SrBaTi2O6 (Fm-3m) by HSE06 => theoretical band gap 3.27 eV [measured: Ba0.5Sr0.5TiO3 (alloy, Pm-3m): optical gap = 3.2 eV (film, spin-coated at 8000 rpm on Si(100), annealed 850 C, reflectance Tauc plot)]
Ga4PBi2Sb (I-42m) by HSE06 => theoretical band gap 0.00 eV
B1 scandium nitride by HSE06 (remark: doubtful: the step to a band edge, which was taken from another method's bands, may not hold here) => theoretical band gap 0.94 eV [measured: band gap = 0.9 eV]
TaNbP2 (Pc), (001) plane strained biaxially by +3%, remaining dimensions unchanged by PBEsol => theoretical band gap 0.00 eV
Mn3RhN (Pm-3m), at 6 GPa by r2SCAN => theoretical band gap 0.00 eV
aluminum niobate (Cmmm), +2% axial strain in the [001] direction by GW (G₀W₀@PBE) => theoretical band gap 3.13 eV
barium zirconate (P4mm), same cell size and shape as PbZrO3 by LDA => theoretical band gap 3.09 eV [measured: unstrained BaZrO3 (cubic perovskite, Pm-3m): band gap = 5.3 eV]
Sr2VReO6 (Fm-3m) by r2SCAN => theoretical band gap 0.00 eV
Sr2TiRuO6 (P4/mmm), -3% equibiaxial strain in (001) by PBE => theoretical band gap 0.00 eV
InC6 (P6/mmm) by optB88-vdW => theoretical band gap 0.00 eV
rutile germania, +1% equibiaxial strain in (100) by HSE06@PBE => theoretical band gap 2.77 eV [measured: unstrained GeO2 (rutile, P42/mnm): band gap = 4.68 eV]
Ni2PBr (P-6m2), same cell size and shape as Cu2PBr by rev-vdW-DF2 => theoretical band gap 0.00 eV
HgZnS2 (P6_3mc), +2.25% axial strain in the [1-100] direction by PBE+D3(BJ) => theoretical band gap 0.59 eV
SnGe2Te3 (P4/mmm), at 6 GPa by PBE => theoretical band gap 0.00 eV
PbF2 (Fm-3m), started as Aea2 by HSE06@PBE => theoretical band gap 5.67 eV [measured: band gap = 5.0 eV (CaF2 type, approximate)]
Rb2PdCl4 (P4/mmm) by HSE06@PBE => theoretical band gap 3.22 eV